First-principles data

Formula, System, Functional, Remark, Result
amorphous SiO2 with 4.1 OH per nm², "reaction O-H* + MoO2Cl2 → O-MoO2Cl* + HCl at a full inhibitor layer of 2,2,6,6-tetramethyl-3,5-heptanedione (enol) (bound by Hthd + OH* → C11H19O2* + H2O; 1.4 per nm²), 1.45 nm² cell, gas at 10 Pa", transition-state theory on ωB97M-V//r²SCAN+rVV10, not checked against measurements; one patch of a glass that a learned potential made; the reference layer relaxed to a lower form; the slab has a lower form; with estimated vibrations, "lg(r_net / s⁻¹) per site, competing pathways excluded, T = 250 °C -1.7; lg(r_net / s⁻¹) per site, competing pathways excluded, T = 400 °C -1.5; lg(r_net / s⁻¹) per site, competing pathways excluded, T = 550 °C -1.3"
β-phase Si3N4(0001) covered by 6.0 OH and 6.0 NH per nm², "reaction O-H* + Ru(cymene)(chd) → O-Ru(chd)(cymene·H)* (Ru(cymene)(chd) = (1,3-cyclohexadiene)(p-cymene)ruthenium), lateral cell area 1.50 nm², under 10 Pa of gas", transition-state theory on HSE06-D3(BJ)//r²SCAN+rVV10, "r2SCAN+rVV10 missed its lab check on sticking probabilities; a lower path may exist; the product can fall back, so it assumes a further step that takes 1 s; the saddle may be that of another motion; the slab has a lower form; with estimated vibrations", "lg(r_net / s⁻¹) per site, competing pathways excluded, T = 150 °C -17.7; lg(r_net / s⁻¹) per site, competing pathways excluded, T = 250 °C -17.4; lg(r_net / s⁻¹) per site, competing pathways excluded, T = 350 °C -17.3; lg(r_net / s⁻¹) per site, competing pathways excluded, T = 450 °C -17.1"